Calculations on the (102) surface plane of Al2 Sb4 Sn1 Zn1 (space group I-42m) with r2SCAN yield an ionization energy of 4.90 eV.
With r2SCAN+rVV10, we obtain for Bi2 Sb2 Te3 (space group R-3m) a crystal density of 7.42 g/cm3, an atomization energy per atom of 2.70 eV per atom and an electronic DOS g(EF) of 0.035 per eV per atom.